DFT results

compound, case, functional, remark, result
"Ga–Sb bond scission in Ga(OH)2(H2O)-SbH2, a molecular model of GaSb, via acidic hydrolysis with H3O⁺ in water", "1 M etchant, +3 explicit H2O, hydrolytic cleavage", ωB97M-V/C-PCM//B3LYP-D4, "this method missed its lab check; the change with temperature is unreliable; the metal has fewer neighbors than in many solids, so may react far more easily than its film; the metal may hold too few waters; ωB97M-V's barriers on metals are below measured ones", log10 of the per-bond transition state theory rate in s⁻¹ at 80 °C in 1 M etchant -4.2; log10 of the per-bond transition state theory rate in s⁻¹ at 160 °C in 1 M etchant -1.8
Si-Si bond cleavage in SiH(SiH3)2-SiH3 (a cluster model of silicon) by H2F3⁻ in aqueous solution, "extra explicit waters: 3, etchant: 1 M, mechanism: associative", PBE0-D3(BJ)/SMD//B3LYP-D4, this method missed its lab check; the change with temperature is unreliable, log10 of the per-bond transition state theory rate in s⁻¹ at 80 °C in 1 M etchant -6.3
aqueous cleavage of the Si-Si bond of Si(BH3⁻)(SiH3)(OH)-SiH3 (a cluster model of silicon with boron) by F⁻, "with 3 extra water molecules treated explicitly, 1 mol L⁻¹ etchant, direct pathway involving no adduct", DLPNO-CCSD(T)/CBS//B3LYP-D4 plus ωB97M-V/SMD solvation, this method missed its lab check; the change with temperature is unreliable; continuum solvation is poor at so high a charge, log10 of the per-bond transition state theory rate in s⁻¹ at 80 °C in 1 M etchant -1.8
Si-N bond breaking by OH⁻(aq) in SiCN modeled as a Si(CH3)(NH2)2-NHSiH3 cluster, "extra explicit waters: 3, etchant: 1 M, mechanism: associative", r2SCAN-D4/SMD//B3LYP-D4, this method missed its lab check; the change with temperature is unreliable; ωB97M-V's Si-N barriers are far below those from measured etch rates, log10 of the per-bond transition state theory rate in s⁻¹ at 80 °C in 1 M etchant 1.7
H2SO4-assisted hydrolysis of the Si–N bond in the silicon nitride cluster model Si(NH2)2F-NHSiH3 in aqueous solution, "3 additional explicit water molecules, 1 M preassociated etchant, associative pathway", LC-ωPBE-D3(BJ)/SMD//B3LYP-D4, "this method missed its lab check; the change with temperature is unreliable; probably overstates the barrier, as another protonated group would leave first; ωB97M-V's Si-N barriers are far below those from measured etch rates", log10(k_Eyring/s⁻¹) per bond at 80 °C with 1 mol/L pre-associated etchant 1.9; log10(k_Eyring/s⁻¹) per bond at 160 °C with 1 mol/L pre-associated etchant 3.9
Si-Si cleavage by HF2⁻(aq) in silicon modeled as the SiH3-SiH3 cluster, "extra explicit waters: 3, etchant: 1 M, mechanism: associative", PBE0-D3(BJ)/SMD//B3LYP-D4, this method missed its lab check; the change with temperature is unreliable, log10 of the per-bond transition state theory rate in s⁻¹ at 80 °C in 1 M etchant -3.2
"aqueous cleavage of the Zn-O bond of Zn(OH)(H2O)2-OZn(OH)(H2O)2 (a cluster model of an oxide of In, Ga, Zn or Sn, such as IGZO or ITO) by oxalic acid", "3 additional explicit waters, etchant concentration 1 mol/L, via initial coordination of the entering group to the metal", r2SCAN-D4/SMD//B3LYP-D4, "this method missed its lab check; the change with temperature is unreliable; the metal has fewer neighbors than in many solids, so may react far more easily than its film; the metal may hold too few waters; ωB97M-V's barriers on metals are below measured ones; forms with a further bridge, which can be much lower, were left out", log10 of the per-bond transition state theory rate in s⁻¹ at 80 °C in 1 M etchant 9.4
Si-Si bond oxidation by H2O2 in water (silicon cluster model Si(SiH3)2(OH)-SiH3), "3 additional explicit water molecules, 1 M etchant, stepwise oxidation", LC-ωPBE-D3(BJ)/SMD//B3LYP-D4, this method missed its lab check; the change with temperature is unreliable, log10 of the per-bond transition state theory rate in s⁻¹ at 80 °C in 1 M etchant -6.5
hydrolytic cleavage of the silicon–carbon bond of the low-k organosilicate model compound Si(OH)3-CH3 by H3O⁺ in aqueous acid, "reactants plus 3 explicit H2O, etchant conc. 1 M, dissociative mechanism", ωB97M-V/C-PCM//B3LYP-D4, "this method missed its lab check; the change with temperature is unreliable; probably too high, as the hydronium must stay beside the bond", log10 of the per-bond transition state theory rate in s⁻¹ at 80 °C in 1 M etchant -14.4; log10 of the per-bond transition state theory rate in s⁻¹ at 160 °C in 1 M etchant -11.2
the aqueous oxidation of the Si-Ge bond of SiH(GeH3)(OH)-GeH3 (a cluster model of SiGe) by HO2⁻, "3 further explicit waters, etchant at 1 mol/L, multistep oxidation", ωB97M-V/C-PCM//B3LYP-D4, this method missed its lab check; the change with temperature is unreliable; ωB97M-V's barriers for Ge and SiGe are far above those from measured etch rates, log10 of the per-bond transition state theory rate in s⁻¹ at 80 °C in 1 M etchant 7.4
"In–P bond scission in InCl2(H2O)-PH2, a molecular model of InP, via acidic hydrolysis with H3O⁺ in water", "1 M etchant, +3 explicit H2O, hydrolytic cleavage", LC-ωPBE-D3(BJ)/SMD//B3LYP-D4, "this method missed its lab check; the change with temperature is unreliable; the metal has fewer neighbors than in many solids, so may react far more easily than its film; the metal may hold too few waters; ωB97M-V's barriers on metals are below measured ones", log10 of the per-bond transition state theory rate in s⁻¹ at 80 °C in 1 M etchant 1.8; log10 of the per-bond transition state theory rate in s⁻¹ at 160 °C in 1 M etchant 1.9
wet-etch step in which aqueous F⁻ breaks the In-O bond of the In2O3 cluster model In(OH)2(H2O)-OIn(OH)2(H2O), "3 additional explicit waters, etchant concentration 1 mol/L, via initial coordination of the entering group to the metal", r2SCAN-D4/SMD//B3LYP-D4, "this method missed its lab check; the change with temperature is unreliable; the metal has fewer neighbors than in many solids, so may react far more easily than its film; the metal may hold too few waters; ωB97M-V's barriers on metals are below measured ones; forms with a further bridge, which can be much lower, were left out", log10 of the per-bond transition state theory rate in s⁻¹ at 80 °C in 1 M etchant 8.7
aqueous-phase reaction of the F⁻ ion with the hydrogen-terminated Si10 cage that cleaves the SiF2-Si bond at an edge site representing the (100) surface, "extra explicit waters: 3, etchant: 1 M, mechanism: associative", ωB97M-V/C-PCM//B3LYP-D4, this method missed its lab check; the change with temperature is unreliable, log10 of the per-bond transition state theory rate in s⁻¹ at 80 °C in 1 M etchant 5.2
Si-Si bond oxidation by H2O2 in water (silicon cluster model Si(OH)3-SiH3), "1 further explicit water, etchant at 1 mol/L, multistep oxidation", PBE0-D3(BJ)/SMD//B3LYP-D4, this method missed its lab check; the change with temperature is unreliable, log10 of the per-bond transition state theory rate in s⁻¹ at 80 °C in 1 M etchant -4.5
"the aqueous cleavage of the Zn-O bond of Zn(OH)(H2O)2-OSn(OH)3 (a cluster model of an oxide of In, Ga, Zn or Sn, such as IGZO or ITO) by HF2⁻", "3 further explicit waters, etchant at 1 mol/L, a path on which the metal first binds the new group", ωB97M-V/C-PCM//B3LYP-D4, "this method missed its lab check; the change with temperature is unreliable; the metal has fewer neighbors than in many solids, so may react far more easily than its film; the metal may hold too few waters; ωB97M-V's barriers on metals are below measured ones; forms with a further bridge, which can be much lower, were left out", log10 of the per-bond transition state theory rate in s⁻¹ at 80 °C in 1 M etchant 7.1
Si-O bond breaking by HF2⁻(aq) in SiO2 modeled as a SiF3-OSi(OSiH3)3 cluster, "extra explicit waters: 3, etchant: 1 M, mechanism: associative", r2SCAN-D4/SMD//B3LYP-D4, "this method missed its lab check; the change with temperature is unreliable; rough, as its top isn't a saddle", log10 of the per-bond transition state theory rate in s⁻¹ at 80 °C in 1 M etchant 8.3
rupture of the silicon–silicon bond in a SiH2(SiH3)-SiH3 cluster representing silicon by HF together with acetic acid in aqueous medium, "3 additional explicit water molecules, 1 M preassociated etchant, associative pathway", r2SCAN-D4/SMD//B3LYP-D4, this method missed its lab check; the change with temperature is unreliable, log10(k_Eyring/s⁻¹) per bond at 80 °C with 1 mol/L pre-associated etchant -3.6
wet-etch step in which HF in water breaks the Sn-O bond of the SnO2 cluster model Sn(OH)3-OSn(OH)3, "3 additional explicit waters, etchant concentration 1 mol/L, via initial coordination of the entering group to the metal", PBE0-D3(BJ)/SMD//B3LYP-D4, "this method missed its lab check; the change with temperature is unreliable; the metal has fewer neighbors than in many solids, so may react far more easily than its film; the metal may hold too few waters; ωB97M-V's barriers on metals are below measured ones; forms with a further bridge, which can be much lower, were left out", log10 of the per-bond transition state theory rate in s⁻¹ at 80 °C in 1 M etchant 6.2
"Si–Si scission by HF2⁻(aq) at SiH(OH)-Si in a Si(100) cluster model (edge site, H-terminated Si10 cage)", "extra explicit waters: 3, etchant: 1 M, mechanism: associative", PBE0-D3(BJ)/SMD//B3LYP-D4, this method missed its lab check; the change with temperature is unreliable; the vibrations don't confirm a saddle, log10 of the per-bond transition state theory rate in s⁻¹ at 80 °C in 1 M etchant 2.3
aqueous cleavage of the Si-Si bond of Si(OSiH3)(SiH3)(OH)-SiH3 (a cluster model of silicon with oxygen) by HF2⁻, "extra explicit waters: 3, etchant: 1 M, mechanism: associative", PBE0-D3(BJ)/SMD//B3LYP-D4, this method missed its lab check; the change with temperature is unreliable, log10 of the per-bond transition state theory rate in s⁻¹ at 80 °C in 1 M etchant 3.1
the aqueous cleavage of the Si-O bond of SiF3-OSi(CH3)3 (a cluster model of a silylated oxide or low-k film) by acid hydrolysis with H3O⁺, "3 further explicit waters, etchant at 1 mol/L, associative path", ωB97M-V/C-PCM//B3LYP-D4, this method missed its lab check; the change with temperature is unreliable, log10 of the per-bond transition state theory rate in s⁻¹ at 80 °C in 1 M etchant -2.7; log10 of the per-bond transition state theory rate in s⁻¹ at 160 °C in 1 M etchant -2.0
Si-N bond breaking by OH⁻(aq) in SiCN modeled as a Si(NH2)3-N(CH3)2 cluster, "extra explicit waters: 3, etchant: 1 M, mechanism: associative", r2SCAN-D4/SMD//B3LYP-D4, this method missed its lab check; the change with temperature is unreliable; ωB97M-V's Si-N barriers are far below those from measured etch rates, log10 of the per-bond transition state theory rate in s⁻¹ at 80 °C in 1 M etchant 2.5
aqueous cleavage of the Si-O bond of Si(OSiH3)2(OH)-OSiH3 (a cluster model of SiO2) by water (helped by acetic acid), "extra explicit waters: 3, etchant: 1 M, mechanism: associative", ωB97M-V/C-PCM//B3LYP-D4, this method missed its lab check; the change with temperature is unreliable, log10 of the per-bond transition state theory rate in s⁻¹ at 80 °C in 1 M etchant -2.3
aqueous Si-O bond rupture in the Si(NH2)3-OSiH3 cluster model of Si oxynitride with HF2⁻ as the etching species, "extra explicit waters: 3, etchant: 1 M, mechanism: associative", ωB97M-V/C-PCM//B3LYP-D4, "this method missed its lab check; the change with temperature is unreliable; probably overstates the barrier, as another protonated group would leave first", log10 of the per-bond transition state theory rate in s⁻¹ at 80 °C in 1 M etchant 1.4